| Compound | Space group | Case | Method | Remark | Result |
|---|---|---|---|---|---|
| isolated neutral Se–Ta diatomic system | - | b = 0 trajectory on the lowest electronic state found, as a function of relative translational energy | scalar-relativistic r²SCAN | not checked against measurements; lacks spin-orbit coupling, which matters here | r_min at 1 eV 1.758 angstrom; r_min at 3 eV 1.709 angstrom; r_min at 10 eV 1.590 angstrom; r_min at 30 eV 1.406 angstrom; r_min at 100 eV 1.146 angstrom; r_min at 300 eV 0.904 angstrom |
| bare TiN(100) surface | - | Si atom (bonded to 4 H, and to N of the surface) of intact adsorbed SiH4, surface coverage 0.86 nm⁻² | r²SCAN on r²SCAN+rVV10 geometries | - | Q_Bader of Si (ground state) 2.71 e; final-state partial charge on Si from Bader analysis, including the charge of the core hole 1.81 e; change in adsorbate Bader electron population from the ground state to the core-hole state (overestimates electron transfer) 0.77 |
| intermediate species in the vapor-phase ligand exchange of MoF6 with AlH3 producing MoHF5 and AlH2F | - | 2S+1 = 1, both reactant-side and product-side bonds present | ωB97X-D3(BJ) | - | Al–F distance (bond formed in the reaction) 1.75 angstrom; Mayer bond order (MBO) of the Al–F bond created during the reaction 0.70 |
| Si substituting for W at the tetragonal WSi2(110)/Ti-terminated TiN(111) coincidence interface | - | antisite in place of W, 1.0 Å away from the interface plane, areal density one antisite per 0.71 nm², 4:9 cell matching, rotation angle 0.2°, TiN in-plane strains of 1.2% and 0.4% | r2SCAN | not checked against measurements; an idealized interface, with no sites tried inside the TiN | segregation energy relative to a substitutional site in bulk WSi2 (negative = favorable segregation) -2.55 eV |
| β-Si3N4(0001) covered with NH2 (6.0 nm⁻²) and NH (6.0 nm⁻²) | - | band of the skeletal bend at CH bonded to two C and Hf (mixed with the skeletal bend at Hf bonded to five C and three N; bend of CH bonded to two C and Hf; the higher in wavenumber of 2 such; 2 modes per cell) at the reacting site after the step N-H* + HfCp(NMe2)3 → N-Hf(C5H5)(NMe2)2* + HNMe2, simulation cell of 1.5 nm² | rev-vdW-DF2 | not checked against measurements; the product may have lower forms | integrated IR absorption intensity per cell, polarised along the surface normal 0.0 km/mol |
| reaction Ni(iPr-dad)2* → Ni(CH3CH(CH3)NCHCHNC(CH3)CH3)(iPr-dad)* + H* on Al/Ni-terminated NiAl(110) | - | iPr-dad: 1,4-diisopropyl-1,4-diazabutadiene | r²SCAN+rVV10//rev-vdW-DF2 | this method puts whole depositions too far uphill | reaction energy for separately adsorbed reactants and products -1.49 eV |
| cristobalite-like GeSe2 | I-42d | interstitial P, with the pure elements as reservoirs | rev-vdW-DF2 with HSE06 band edges | a lower state may be missing; not checked against measurements | defect formation energy at mid-gap 1.53 eV; preferred defect charge q with the electron chemical potential at mid-gap -1 e |
| CF3COOH adsorption on Si(100)-2×1 with a single Cl on each atom of every dimer | - | coverage 0.85 per nm², reacted: 1 of its O on 1 Si, 1 of its C on 1 Si, inserted into a surface bond, and in the surface 1 Si-Si bond opened | rev-vdW-DF2//r²SCAN+rVV10 | not checked against measurements; other products may be lower | reactive adsorption energy relative to the gas-phase molecule (negative = exothermic) -0.22 eV |
| amorphous gallium-zinc oxide (1:2 Ga:Zn) | - | Ga atom (bonded to 5 O; 2.43 Å from the defect) at interstitial H (charge -1; as a hydroxyl; nearest metals Ga at 2.4 Å, Zn at 2.5 Å, Zn at 2.5 Å, Zn at 2.6 Å and Zn at 3.0 Å) | LAK on r²SCAN geometries | such values missed their lab check; a learned potential made the glass; it may ionize in a larger cell; metals trap two of the electrons, and in HSE06 such forms are almost never as stable as charge +1 | ⁷¹Ga quadrupolar coupling constant C_Q -27.2 MHz |
| α-cristobalite SiO2(101) surface with 4.9 single silanol groups per nm² | - | surface O atom (bonded to H and Si, and to Hf of the adsorbate; donating an H bond to Br; 0.3 Å below the adsorbate-free surface's top heavy atom) beside intact adsorbed HfBr4, surface coverage 0.61 nm⁻² | r²SCAN ΔSCF on r²SCAN+rVV10 geometries | its lab check passed, but had no case like this | oxygen 1s ionisation energy referred to the adsorbate-free surface's vacuum level after calibration against a single measured line 539.01 eV; ΔBE(O 1s) vs. the substrate peak 1.04 eV; ΔBE_initial(O 1s) vs. substrate peak 1.14 eV; core-hole screening contribution to the O 1s BE shift relative to the substrate signal -0.10 eV |
| gas-phase reaction WBr4 + H2 → WHBr3 + HBr | - | - | transition-state theory on ωB97M(2)//ωB97M-V | not checked against measurements; oxidative addition wasn't searched | lg(k′/s⁻¹) at 200 °C and 100 Pa coreactant partial pressure, pseudo-first-order -8.1; lg(k′/s⁻¹) at 300 °C and 100 Pa coreactant partial pressure, pseudo-first-order -5.8; lg(k′/s⁻¹) at 400 °C and 100 Pa coreactant partial pressure, pseudo-first-order -4.2 |
| isolated neutral Cl–Hg diatomic system | - | lowest state identified, negative values mean the mercury end is negative | scalar-relativistic r²SCAN | - | dipole moment μ at an interatomic distance of 0.3 Å 4.07 D; dipole moment μ at an interatomic distance of 0.35 Å 1.47 D; dipole moment μ at an interatomic distance of 0.4 Å 1.94 D; dipole moment μ at an interatomic distance of 0.45 Å 3.80 D; dipole moment μ at an interatomic distance of 0.5 Å 0.66 D; dipole moment μ at an interatomic distance of 0.6 Å -2.53 D |
| a-Al2O3 (7.2 OH/nm²) | - | HfCl4 adsorbed on a full inhibitor layer of acetic acid (bound by AcOH + OH* → C2H3O2* + H2O; 5.4 per nm²), less one molecule per cell,, supercell area of 1.11 nm² | transition-state theory on HSE06-D3(BJ)//r²SCAN+rVV10 | not checked against measurements; one patch of a glass that a learned potential made; the reference layer relaxed to a lower form; the slab has a lower form; with estimated vibrations | Arrhenius E_a for molecular desorption at 250 °C 1.82 eV; log10 of the molecular desorption rate constant in s⁻¹ at 150 °C -3.5; log10 of the molecular desorption rate constant in s⁻¹ at 250 °C 0.7; log10 of the molecular desorption rate constant in s⁻¹ at 350 °C 3.5 |
| TiAl3 | I4/mmm | manganese substituting for titanium (Mn(Ti)) | optB86b-vdW on r²SCAN geometries | not checked against measurements | defect formation energy of dissolved Mn, chemical potentials fixed by bulk Mn and bulk Ti 1.11 eV |
| the reaction Mo(NH3)(OH)* → Mo(NH2)(OH)* + H* on Mo/N-terminated β-Mo2N(001) | - | - | harmonic transition-state theory on optB88-vdW//rev-vdW-DF2 | the same calculation in rev-vdW-DF2 missed its lab check on barriers | log10(k_f/s⁻¹) at 200 °C 7.5; log10(k_f/s⁻¹) at 300 °C 8.4; log10(k_f/s⁻¹) at 400 °C 9.0 |
| adsorbed Ru(CH3CH(CH2)CH3)Cl3 on the aluminum-terminated (100) surface of RuAl | - | - | rev-vdW-DF2 | this method missed its lab check | formation energy relative to Ru(s), CH4(g), HCl(g) and H2(g) -1.70 eV |
| tetragonal GeO2 | - | interstitial fluorine atom (F(i)), lowest-energy state along the hop path | r2SCAN | a rival form or path lies close; not checked against measurements | defect relaxation volume in charge state +1 at E_F = E_VBM 11.8 Å³; relaxation volume of the defect with charge +1, electron chemical potential at the CBM 20.0 Å³ |
| ZnInGaO4 | R3m | Cr on Ga's site, ordered model, charge +1, 2 unpaired electrons, no free-carrier scattering, averaged over directions | HSE06 (partly with r²SCAN force constants) + T-matrix and Boltzmann transport | the same calculation in r2SCAN missed its lab check on dopants that give free carriers; the defect's scattering is probably a little low; leaves out scattering by the defect's spin or reorientation; the real, disordered material conducts heat much less well | κ_ph (T = 300 K, n_def = 1 × 10¹⁷ cm⁻³) 25.4 W m-1 K-1; lattice component of the thermal conductivity at room temperature with 1 × 10¹⁸ defects per cm³ 25.4 W m-1 K-1; κ_L at room temperature with 1 × 10¹⁹ defects/cm³ 25.3 W m-1 K-1; lattice contribution to the thermal conductivity at room temperature with 1 × 10²⁰ defects per cm³ 24.4 W m-1 K-1; lattice part of the thermal conductivity at room temperature with 1 × 10²¹ defects per cm³ 19.5 W m-1 K-1 |
| Al(CH3)F2* → Al(CH3)F* + F* on Rh(111) | - | - | r²SCAN+rVV10//rev-vdW-DF2 | this method puts whole depositions too far uphill; the slab's lower magnetic state isn't used | reaction energy for separately adsorbed reactants and products 0.73 eV |
| SF6/monoclinic ZrO2(-111) adsorption system, bare surface | - | coverage 0.75 × 10¹⁴ cm⁻², molecular state | r²SCAN+rVV10 | - | adsorption-induced deformation energy of the surface 0.02 eV; adsorbate distortion energy 0.02 eV; adsorbate-surface interaction energy relative to the deformed fragments -0.48 eV; nonlocal vdW term of the adsorption energy -0.28 eV |
| ferroelectric orthorhombic HfO2 | - | interstitial nitrogen atom (N(i)), using elemental reference phases for the atomic chemical potentials | r²SCAN with HSE06 band edges | a lower state may be missing; not checked against measurements | defect formation energy at mid-gap 4.28 eV; preferred defect charge q with the electron chemical potential at mid-gap -1 e |
| IrTe2 | C2/m | r²SCAN geometry, b < c < a setting | r²SCAN + SOC + Boltzmann transport with a constant mean free path | not checked against measurements | transverse orbital magnetoresistance ratio averaged over three axes for field times mean free path of 100 T nm 0.87 %; transverse orbital magnetoresistance ratio averaged over three axes for field times mean free path of 1000 T nm 33 %; longitudinal orbital magnetoresistance Δρ/ρ at Bℓ = 100 T nm, averaged over three axes 0.66 %; longitudinal orbital magnetoresistance Δρ/ρ at Bℓ = 1000 T nm, averaged over three axes 24 % |
| the gas-phase reaction TiMe → Ti + Me | - | - | a collision-limit estimate on PBE0-D3(BJ) | not checked against measurements; a ground state's spin is unsure | log10 of an upper bound on the high-pressure rate constant in s⁻¹ at 200 °C -11.2; log10 of an upper bound on the high-pressure rate constant in s⁻¹ at 300 °C -6.5; log10 of an upper bound on the high-pressure rate constant in s⁻¹ at 400 °C -3.1 |
| cyclo[CH(O)CHCH2CH2CHCH]* → chd* + O* on Ir(111) | - | chd: 1,3-cyclohexadiene | rev-vdW-DF2 | - | d(O–C) at the transition state for the bond being cleaved 1.95 angstrom; TS imaginary mode frequency with a frozen slab (absolute value) 406 cm⁻¹; net charge on the adsorbate at the saddle point (Bader partitioning) -0.71 e; ZPE difference between transition state and initial state -0.04 eV |
| non-crystalline Zn2SiO4 | - | reaction Zn-O + H2O → Zn-OH + H-O of one molecule with one Zn-O bond, at one 2.09 Å bond picked for a low product, with the attacked Zn bonded to 4 O, and the leaving O to 1 Si and 2 Zn at angles of 97° and 137° to the bond | r²SCAN+rVV10 | this method missed its lab check on reaction energies; a learned potential made the glass; other bonds change too; the search is unsure in glasses with a metal; includes a settling of the glass itself | reaction energy ΔE referenced to the isolated molecule and the bare glass, negative if favorable -1.61 eV |
| bare Pt(111) surface | - | 3-hexyne adsorbed, surface cell area 1.07 nm², p = 10 Pa | transition-state theory on rev-vdW-DF2//r²SCAN+rVV10 | this method missed its lab check on desorption; its electronic state is in doubt | log10 of the equilibrium fractional coverage of the molecular (non-dissociated) precursor state at 250 °C, ignoring its reactions 0.0 |
| Ni3Si | Pm-3m | - | r2SCAN | not checked against measurements | S_F,open/S_F,total 58 %; closed electron pocket share of the Fermi surface area 42 % |
| gaseous SnCl4(py) | - | name: tetrachloro(pyridine)tin | ωB97M-V without VV10//ωB97X-D3(BJ) | - | permanent electric dipole moment 8.63 D |
| an O vacancy near the interface of amorphous HfO2 on amorphous In3GaZn2O8 | - | 3.9 Å into the amorphous In3GaZn2O8 from interface 2, at a site bonded to 4 In | HSE06 | one site in one model | integrated spin density in charge state 0 0.00 Bohr magnetons; closest In–In distance across the vacancy at charge 0 2.98 angstrom |
| rutile cell of 8 TiO2 formula units with 2 Ti replaced with Al and 1 O atom removed | - | lowest-energy configuration found, (100) film under -2% biaxial strain, space group P1, ideal rutile axes | PBEsol on r²SCAN+rVV10 geometries | not checked against measurements | mean Z*_aa(O) -2.60 e; mean oxygen dynamical effective charge along the b axis -2.47 e; mean Z*_cc(O) -3.03 e |
| bare Mo(110) surface | - | inhibitor layer of (diethylamino)trimethylsilane (bound by SiMe3(NEt2) → C4H10N* + SiC3H9*), supercell area of 1.54 nm² | optB88-vdW//r²SCAN+rVV10 | r2SCAN+rVV10 missed its lab check on layers' densities and losses | reaction energy per newly adsorbed molecule as the surface density rises from 0 to 0.7 molecules/nm² -2.40 eV; reaction energy per newly adsorbed molecule as the surface density rises from 0.7 to 1.3 molecules/nm² -2.36 eV; reaction energy per newly adsorbed molecule as the surface density rises from 1.3 to 2 molecules/nm² 0.88 eV |
| gas-phase reaction MoO3 → MoO2 + O | - | - | a collision-limit estimate on ωB97M-V//PBE0-D3(BJ) with Lindemann falloff | not checked against measurements | decadic logarithm of the maximum rate coefficient in s⁻¹ at 300 °C in 100 Pa of N2 -36.9 |